Calculated properties

DFT-r2SCAN run on O_i in a supercell of amorphous HfO2 between TiN(001) electrode slabs, 1.9 Å from the electrode's outer plane at interface 2, 8.6×10¹³ per cm² (remark: one site in one model; the defect moves or rebonds away from this site; includes a wider rearrangement of the stack; only its sign was checked against measurements) finished: change in n-type Schottky barrier height, ΔSBH_n (positive with rising EWF) = 0.49 eV